A (100)-oriented slab of K2CaBr4 (approximately 12 Å thick, indexed in the ordered unit cell, with I on the outermost Br sites) was studied in rev-vdW-DF2, where its ionization energy equals 5.96 eV. a (1 0 0)-oriented SrCaCr2O8 surface [#119] (3.7 Å thick layer) was studied in r²SCAN+rVV10, where its ionization energy equals 7.40 eV. a (1 1 0)-oriented Ba2Ti3Se8 surface [#12] (6.6 Å thick layer) was studied in r2SCAN, where its conduction band minimum below the vacuum level equals 3.94 eV. A neutral Mn vacancy in RbMnCl3 [Pm-3m] (40-atom cell) was studied in LDA, where its net spin magnetisation per cell equals 3 μ_B and its highest spin magnetic moment among all atomic sites equals 4.205 μ_B.